Simulation summary

Crystal & Space group & System & Method & Remark & Result & expt. \\
\hline
glaserite-type Rb3LuP2O8 & - & V_P^0 center, 42 atoms per supercell, pure elements as reference & MACE-MPA-0 (machine-learned potential) & - & formation energy 11.51 eV & - \\
orthorhombic Sr2Rh5Ge4 & Fmmm & V_Rh^0 center (site 3 of 3), 33 atoms per supercell, pure elements as reference & r2SCAN+SOC & doubtful: it includes the strain energy of another functional's geometry & formation energy 1.68 eV & - \\
monoclinic lanthanum scandate (001) surface & P21/m & d_slab = 12.8 Å & DFT (LDA) & doubtful: it includes the strain energy of another functional's geometry & surface energy σ 0.69 J m⁻² & - \\
orthorhombic MoPd2Ge3 (010) surface & Pmc21 & d_slab = 9.3 Å & PET-OMat-S (machine-learned potential) & - & surface energy σ 1.82 J m⁻² & - \\
tetragonal SrAg3Ga (100) surface & I4mm & d_slab = 4.7 Å & DFT-r2SCAN & - & surface energy σ 0.76 J m⁻² & - \\
monoclinic Ag2Al2S3Te & C2 & - & DFT-r2SCAN & - & bulk modulus 60 GPa & - \\
rhombohedral KScSeTe (11-20) surface & R3m & d_slab = 6.1 Å & DFT (LDA) & - & IP 4.48 eV & - \\
trigonal ZnHg7Se4Te4 & P3m1 & - & PBEsol+D3(BJ) & doubtful: it includes the strain energy of another functional's geometry & mixing enthalpy with respect to P3m1 Zn2SeTe and P3m1 Hg2SeTe 8.433 meV per atom & - \\
monoclinic Pb3SnS4 & P21/m & Li_Pb center (site 2 of 3), 1/12 substitution & DFT-r2SCAN & doubtful & energy of substitution -0.71 eV & - \\
tetragonal Y2RuNi & P4/mmm & Lu_Y center, 1/16 substitution & r2SCAN+SOC & - & average DOS within approximately ±0.4 eV of the Fermi level 0.442 states/eV per atom & - \\
monoclinic In2Ga2P3As (010) surface & Cm & d_slab = 8.1 Å & DFT-PBEsol & - & theoretical smallest direct gap 1.619 eV & - \\
monoclinic mercury selenide & C2 & - & rev-vdW-DF2 & doubtful & theoretical E_g 0.59 eV & HgSe (F-43m): band gap 0.0 eV (zero-gap material) \\
rhombohedral Ba2RuAlO6 & R-3m & Ru_Al^0 center (site 1 of 2), 40 atoms/cell & DFT-HSE06 & not the ground state & theoretical energy of the lowest unoccupied state relative to the highest occupied state 0.000 eV; total magnetization of the cell 13 μB; maximum site-projected spin moment 2.053 μB & - \\
tetragonal Sc4WRu5 (101) surface & P4/mmm & d_slab = 12.3 Å & DFT-PBEsol & - & surface energy σ 2.56 J m⁻² & - \\
hexagonal Li2ZnSi (0001) surface & P63/mmc & d_slab = 16.3 Å & MS-PBEl & doubtful: it includes the strain energy of another functional's geometry & surface energy σ 0.38 J m⁻² & - \\
Cs3CdBr5 & I4/mcm & Al substituting for Cd, 1 in 4 & HISS & - & theoretical maximum bandgap in the neighbourhood of the Fermi energy 3.728 eV; theoretical energy of the lowest unoccupied state relative to the highest occupied state 0.953 eV; total magnetization of the cell 1 μB; maximum site-projected spin moment 0.381 μB & - \\